amorphous SiO2 after drying, with 1.4 free OH/nm² and exposed, strained Si centers, C atom (bonded to 3 H and N; one of 10 alike) of intact adsorbed Ta(NMe2)5, coverage 0.69 per nm²
functional: r²SCAN ΔSCF on r²SCAN+rVV10 geometries
remark: its lab check passed, but had no case like this; one small patch, and a learned potential made the glass; the surface is metastable, as it has a lower form; at best metastable, as a reacted form is lower
core-level C 1s binding energy (from the vacuum level of the adsorbate-free surface, calibrated to one measured line): 291.71 eV

bare m-HfO2(-111) surface, C atom (in C12H10Co2O6; bonded to 3 C and Co) of reacted dicobalt hexacarbonyl tert-butylacetylene (rearranged), coverage 0.76 per nm²
functional: r²SCAN ΔSCF on r²SCAN+rVV10 geometries
remark: its lab check passed, but had no case like this; other products may be lower; less sure, as electrons probably drifted into a level that the hole pulls down
core-level C 1s binding energy (from the vacuum level of the adsorbate-free surface, calibrated to one measured line): 290.42 eV